Calculated properties

crystal & system & functional & remark & result \\
\hline
Si (silicon) & antimony–vacancy pair (Sb_Si–V_Si), charge 0, spin 1/2, about Cs symmetry, nucleus: Si with 3 Si at 2.34 to 2.35 Å, with the most spin & r2SCAN on HSE06 geometries & the ground state is unsure; the isotropic part lacks core polarization & ²⁹Si isotropic hyperfine coupling constant -336 MHz; A_dip(²⁹Si) (A∥ = A_iso + 2A_dip) -54.6 MHz \\
gas-phase reaction Al(C2H5)2(dmap) → Al(CH3N(CH2)CH2CH(CH3)O)(C2H5) + C2H6 & dmap: 1-dimethylamino-2-propoxide & RPBE//PBE0-D3(BJ) & not checked against measurements & enthalpy of reaction at 298 K 45.2 kJ/mol \\